Simulation summary

A 2D form of ZrS2 (zirconium disulfide) was studied in rSCAN, where its CBM depth below vacuum equals 5.29 eV.